{"formula": "YSc2In2N5", "sg": "R3m", "xc": "DFT (LDA)", "V/N [Å³/atom]": 12.1}
{"formula": "rutile WO₂", "xc": "SCAN", "DOS near E_F (about ±0.2 eV) [states/eV per atom]": 0.243}
{"formula": "Ca₂ZrPbO₆", "sg": "Fm3̄m, No. 225", "xc": "HSE06@PBE", "calculated min. direct gap [eV]": 4.629}
{"formula": "SiTa", "sg": "I4̄m2, No. 119", "xc": "DFT-PBE", "DOS near E_F (about ±0.2 eV) [states/eV per atom]": 0.540}